{"compound": "amorphous In-Ga-Zn oxide (In:Ga:Zn = 4:1:1)", "system": "In atom (bonded to 5 O; to 4 O without the defect; 3.39 Å from the defect) at interstitial H (charge -1; as a hydroxyl; nearest metals In at 2.6 Å, In at 2.6 Å, In at 2.7 Å, Ga at 3.1 Å and In at 3.1 Å)", "method": "HSE06 on r²SCAN geometries", "remark": "such values missed their lab check, which had only other elements; a learned potential made the glass; metals trap two of the electrons, and in HSE06 such forms are almost never as stable as charge +1; includes a lasting rearrangement of the glass", "quadrupole coupling C_Q of ¹¹⁵In [MHz]": 219}
{"compound": "wurtzite ZnO", "space_group": "P63mc", "system": "S on O's site, charge +1, spin 1/2, about C1 symmetry, nucleus: Zn with 3 O at 1.93 to 1.94 Å and 1 S at 2.28 Å, 2.28 Å from the atom with the most spin, the higher in isotropic coupling's size of 2 such", "method": "HSE06", "remark": "this charge is never the stable one; not fully relaxed; probably depends on the cell's size; sensitive to the k-mesh", "quadrupole coupling eQVzz/h of ⁶⁷Zn [MHz]": 27.1, "field-gradient asymmetry η": 0.29, "net spin on the atom (in its Voronoi cell) [electrons]": 0.032, "net s spin on the atom (in its PAW sphere) [electrons]": -0.006, "net p spin on the atom (in its PAW sphere) [electrons]": 0.006, "net d spin on the atom (in its PAW sphere) [electrons]": 0.029}